Simulation summary

Task: estimate the HSE06 on r2SCAN geometries result for a Zn atom (bonded to 4 O; 2.08 Å from the defect) at an O vacancy (charge 0; the missing O was bonded to 2 In and 1 Zn; nearest metals In at 1.5 Å, In at 1.9 Å, Zn at 2.1 Å, Zn at 3.6 Å and In at 3.6 Å) in amorphous oxide of In and Zn in the atomic ratio 2:1 (remark: such values missed their lab check; a learned potential made the glass; includes a lasting rearrangement of the glass).
Answer: quadrupole coupling C_Q of ⁶⁷Zn -21.4 MHz

Task: estimate the HSE06 on r2SCAN geometries result for a Zn atom (bonded to 3 O and 1 H; to 4 O without the defect; 1.64 Å from the defect) at an O vacancy holding two H (charge 0; as two H on metals; the missing O was bonded to 4 Zn; nearest metals Zn at 1.6 Å, Zn at 2.1 Å, Zn at 2.1 Å, Zn at 2.7 Å and Zn at 3.5 Å) in amorphous oxide of Ga and Zn in the atomic ratio 1:5 (remark: such values missed their lab check; a learned potential made the glass; includes a lasting rearrangement of the glass).
Answer: quadrupole coupling C_Q of ⁶⁷Zn 15.9 MHz

Task: estimate the LAK on r2SCAN geometries result for a Zn atom (bonded to 4 O at 1.93 to 2.06 Å) in amorphous In-Zn oxide (In:Zn = 1:2) (defect-free, quenched sample 3) (remark: such values missed their lab check; a learned potential made the glass).
Answer: quadrupole coupling C_Q of ⁶⁷Zn -14.7 MHz

Q: What does DFT-r2SCAN give for a Zn atom (bonded to 4 O; 3.88 Å from the defect) at interstitial H (charge +1; as a hydroxyl; nearest metals Ga at 2.2 Å, Zn at 2.3 Å, Zn at 2.3 Å, Zn at 2.7 Å and Zn at 2.8 Å) in amorphous oxide with a metal composition of In:Ga:Zn = 1:3:6 (remark: such values missed their lab check; a learned potential made the glass; includes a lasting rearrangement of the glass)?
A: The quadrupole coupling C_Q of ⁶⁷Zn is 39.3 MHz and the field-gradient asymmetry η is 0.48.

Q: What does DFT-r2SCAN give for a Zn atom (bonded to 4 O and 1 H; to 4 O without the defect; 1.98 Å from the defect) at an O vacancy with one H 2.4 Å away (charge -1; as H on metal; the missing O was bonded to 2 In, 1 Ga and 1 Zn; the metals nearest to the vacant site are In at 1.5 Å, In at 1.8 Å, Zn at 2.6 Å, Ga at 2.9 Å and Zn at 3.7 Å) in amorphous oxide with a metal composition of In:Ga:Zn = 5:1:3 (remark: such values missed their lab check; a learned potential made the glass; it may ionize in a larger cell; metals trap two of the electrons, and in HSE06 such forms are almost never as stable as charge +1; the sign means little, as η is near 1)?
A: The quadrupole coupling C_Q of ⁶⁷Zn is 10.7 MHz and the field-gradient asymmetry η is 0.94.

Q: What does HSE06 on r2SCAN geometries give for a Zn atom (bonded to 4 O; 2.46 Å from the defect) at an O vacancy holding one H (charge -1; as H on metal; the missing O was bonded to 1 Ga and 2 Zn; nearest metals Zn at 1.5 Å, Ga at 1.6 Å, Zn at 1.9 Å, Ga at 3.2 Å and Zn at 3.2 Å) in amorphous Ga-Zn oxide (Ga:Zn = 1:2) (remark: such values missed their lab check; a learned potential made the glass; metals trap two of the electrons, and in HSE06 such forms are almost never as stable as charge +1)?
A: The quadrupole coupling C_Q of ⁶⁷Zn is 26.0 MHz.

Q: What does r2SCAN with semicore states give for a Zn atom (bonded to 4 O at 1.91 to 2.01 Å) (the lower in coupling of 2 such) in amorphous In-Zn oxide (In:Zn = 1:5) (defect-free, quenched sample 3) (remark: such values missed their lab check; a learned potential made the glass)?
A: The quadrupole coupling C_Q of ⁶⁷Zn is 17.0 MHz.

Q: What does LAK on r2SCAN geometries give for a Zn atom (bonded to 4 O at 1.85 to 2.06 Å) in amorphous oxide with a metal composition of In:Ga:Zn = 2:1:3 (quenched sample no. 6, free of defects) (remark: such values missed their lab check; a learned potential made the glass)?
A: The quadrupole coupling C_Q of ⁶⁷Zn is -28.9 MHz.